{"formula": "rubidium potassium gold phosphide RbKAuP", "sg": "Ama2, #40", "xc": "LC-ωPBE", "calculated largest energy gap near the Fermi level [eV]": 5.444, "calculated E_gap (HOMO-LUMO) [eV]": 5.444}